Computed values

Sr$_3$LaNb$_3$O$_{12}$ (No. 146); r2SCAN meta-GGA; ρ: 5.71 g cm⁻³; E$_{compound}$ − E$_{competing}$ phases: 5 meV atom⁻¹; cohesive energy: 6.58 eV/atom
KCuHfS$_3$ (No. 63); r2SCAN+rVV10; ρ: 5.03 g cm⁻³; E$_{compound}$ − E$_{competing}$ phases: -92 meV atom⁻¹; cohesive energy: 4.99 eV/atom
Ni$_{31}$Si (No. 139); r2SCAN meta-GGA; ρ: 9.12 g cm⁻³; E$_{compound}$ − E$_{competing}$ phases: 12 meV atom⁻¹; cohesive energy: 4.70 eV/atom; DOS(E$_F$): 1.24 per eV per atom
β-CsBiS2 (P21/c); r2SCAN+rVV10; ρ: 5.07 g cm⁻³; E$_{compound}$ − E$_{competing}$ phases: 30 meV atom⁻¹; cohesive energy: 3.27 eV/atom
LiAgO (No. 139); r2SCAN meta-GGA; ρ: 5.48 g cm⁻³; E$_{compound}$ − E$_{competing}$ phases: -7 meV atom⁻¹; cohesive energy: 3.54 eV/atom
Mg3CdSe4 (P-43m); r2SCAN+rVV10; ρ: 3.92 g cm⁻³; E$_{compound}$ − E$_{competing}$ phases: 15 meV atom⁻¹; cohesive energy: 3.46 eV/atom
SrNi$_{10}$P$_6$ (No. 62); r2SCAN meta-GGA; ρ: 6.47 g cm⁻³; E$_{compound}$ − E$_{competing}$ phases: 3 meV atom⁻¹; cohesive energy: 4.71 eV/atom; DOS(E$_F$): 0.49 per eV per atom
ErV$_3$O$_9$ (No. 15); r2SCAN meta-GGA; ρ: 3.30 g cm⁻³; E$_{compound}$ − E$_{competing}$ phases: 32 meV atom⁻¹
MgS (F-43m); r2SCAN meta-GGA; ρ: 2.06 g cm⁻³; E$_{compound}$ − E$_{competing}$ phases: 31 meV atom⁻¹; cohesive energy: 3.98 eV/atom; vs experiment: MgS (Fm-3m): density = 2.68 g/cm³ (pycnometry), cohesive energy = 4 eV per atom (from formation heats)
NiPtSi2 (Pmc21); r2SCAN meta-GGA; ρ: 9.56 g cm⁻³; E$_{compound}$ − E$_{competing}$ phases: 8 meV atom⁻¹; cohesive energy: 5.50 eV/atom; DOS(E$_F$): 0.22 per eV per atom
Sc$_2$NiAs (No. 38); r2SCAN+rVV10; ρ: 5.30 g cm⁻³; E$_{compound}$ − E$_{competing}$ phases: 33 meV atom⁻¹; cohesive energy: 5.10 eV/atom; DOS(E$_F$): 0.44 per eV per atom
chalcopyrite zinc tin phosphide (No. 122); r2SCAN meta-GGA; ρ: 4.52 g cm⁻³; E$_{compound}$ − E$_{competing}$ phases: -26 meV atom⁻¹; cohesive energy: 3.15 eV/atom; vs experiment: density = 4.52 g/cm³ (chalcopyrite, 298 K, X-ray)
CuMg$_{24}$Zn$_7$Te$_{32}$ (No. 111); r2SCAN+rVV10; ρ: 4.21 g cm⁻³; E$_{compound}$ − E$_{competing}$ phases: 29 meV atom⁻¹; cohesive energy: 3.04 eV/atom; DOS(E$_F$): 0.00 per eV per atom
La3Nd2Sn4 (P21/c); r2SCAN+rVV10; ρ: 6.78 g cm⁻³; E$_{compound}$ − E$_{competing}$ phases: 8 meV atom⁻¹; DOS(E$_F$): 0.53 per eV per atom
La$_3$TeS$_2$ (No. 164); DFT (PBEsol); ρ: 6.24 g cm⁻³; E$_{compound}$ − E$_{competing}$ phases: 14 meV atom⁻¹; DOS(E$_F$): 0.57 per eV per atom
AlTi$_3$N$_2$ MAX phase; r2SCAN meta-GGA; ρ: 4.64 g cm⁻³; E$_{compound}$ − E$_{competing}$ phases: 15 meV atom⁻¹; cohesive energy: 6.04 eV/atom; DOS(E$_F$): 0.49 per eV per atom
BaHCl (P4/nmm); r2SCAN meta-GGA; ρ: 4.12 g cm⁻³; E$_{compound}$ − E$_{competing}$ phases: -42 meV atom⁻¹; cohesive energy: 3.74 eV/atom; vs experiment: density = 4.08 g/cm³ (PbClF type, 298 K)
Hf$_4$BN$_2$ (No. 12); r2SCAN meta-GGA; ρ: 12.70 g cm⁻³; E$_{compound}$ − E$_{competing}$ phases: 61 meV atom⁻¹; cohesive energy: 7.22 eV/atom; DOS(E$_F$): 0.30 per eV per atom
GdB2O4(OH) (P21/c); r2SCAN meta-GGA; ρ: 3.98 g cm⁻³; E$_{compound}$ − E$_{competing}$ phases: 107 meV atom⁻¹; cohesive energy: 6.30 eV/atom
Ca$_3$Pd$_2$O$_7$ (No. 36); r2SCAN meta-GGA; ρ: 5.07 g cm⁻³; E$_{compound}$ − E$_{competing}$ phases: 31 meV atom⁻¹; cohesive energy: 4.78 eV/atom
Zr$_5$FeSb$_3$ (No. 193); r2SCAN meta-GGA; ρ: 7.76 g cm⁻³; E$_{compound}$ − E$_{competing}$ phases: 19 meV atom⁻¹; cohesive energy: 5.22 eV/atom; DOS(E$_F$): 0.56 per eV per atom
Y$_2$Rh$_8$BeGe$_{12}$ (No. 111), without spin polarization; r2SCAN meta-GGA; ρ: 7.77 g cm⁻³; cohesive energy: 4.89 eV/atom; DOS(E$_F$): 0.386 per eV per atom
AgSbSe3 (Pnma); r2SCAN+rVV10; ρ: 6.05 g cm⁻³; cohesive energy: 2.93 eV/atom; DOS(E$_F$): 0.109 per eV per atom
FeZn (No. 129); r2SCAN meta-GGA; ρ: 7.87 g cm⁻³; E$_{compound}$ − E$_{competing}$ phases: 49 meV atom⁻¹; cohesive energy: 3.04 eV/atom; DOS(E$_F$): 0.46 per eV per atom